First-principles data

CoMgK₂H₆ (P3̄m1)
functional: MACE-MPA-0 (machine-learned potential)
K0: 28 GPa

Hg₂PbSTe₂ (Imm2), in the PbCd₂STe₂ lattice
functional: r2SCAN
remark: doubtful
average electron effective mass: 0.21 m₀

C₃₈H₄₀Cl₆N₆O₂S₂ (P1̄)
functional: AM05
computed Eg: 0.63 eV

NiRu₂Ge₂ (I4mm)
functional: PBEsol
remark: doubtful: the average over energy may be far from the value at the Fermi level itself, and can even change the other way
density of electronic states g(E) within roughly 0.2 eV on either side of the Fermi level: 0.912 states/eV per atom